Simulation summary

crystal, symmetry, case, theory, remark, result
Ti₅Ta₃N₄, "P4mm, #99", -, SOGGA, -, density of states within about 0.4 eV of the Fermi level 0.723 states/eV per atom
PtNiCu₂Al₆, "P3m1, #156", "Ga at the Al position (Ga_Al) (site 6 of 6), 1 in 24", HSE06, doubtful, density of states within about 0.4 eV of the Fermi level 0.152 states/eV per atom
La2AgCu3Al4, P-4m2, -, r²SCAN+SOC, -, density of states within about 0.4 eV of the Fermi level 0.586 states/eV per atom
Ca₄Cu, "Cc, #9", -, r²SCAN+rVV10, -, density of states within about 0.4 eV of the Fermi level 0.868 states/eV per atom
Ba₅Al₆, "P6̄m2, #187", "neutral interstitial Ba (Baᵢ), 33-atom cell", r²SCAN+D4, -, density of states within about 0.4 eV of the Fermi level 0.552 states/eV per atom
NbS, P-6m2, "Se substituting for S, 3.7% Se", r²SCAN, -, density of states within about 0.4 eV of the Fermi level 0.587 states/eV per atom
Sc₄AgZnGa₂, "R3̄m, #166", "neutral Ga-site vacancy (V_Ga), 32-atom cell", r²SCAN+SOC, -, density of states within about 0.4 eV of the Fermi level 0.752 states/eV per atom
Hf₂ZrIrAu₂Al₃, "Amm2, #38", -, OFR2, -, density of states within about 0.4 eV of the Fermi level 0.528 states/eV per atom
VZrCN, "R3̄m, #166", -, r²SCAN, -, density of states within about 0.4 eV of the Fermi level 0.469 states/eV per atom
Fe₄CoAl, "P4/mmm, #123", -, PBEsol, -, density of states within about 0.4 eV of the Fermi level 1.120 states/eV per atom; spin polarisation near the Fermi level 20.51 %; largest spin moment on one atom 2.411 μB
FeCo₁₄Ge, "P4/mmm, #123", "neutral Ge on the Co site (Ge_Co) (site 3 of 5), 32-atom cell", MS0, "doubtful: the cells may be in different spin or electronic states, so their differences needn't come from the stated change", density of states within about 0.4 eV of the Fermi level 0.643 states/eV per atom; spin polarisation near the Fermi level -27.99 %; net spin moment of the cell 48.18 μB; largest spin moment on one atom 2.741 μB
Ba₃YHf₂O₉, "P3̄m1, #164", "neutral Hf-site vacancy (V_Hf), 30-atom cell", HISS+SOC, -, density of states within about 0.4 eV of the Fermi level 0.507 states/eV per atom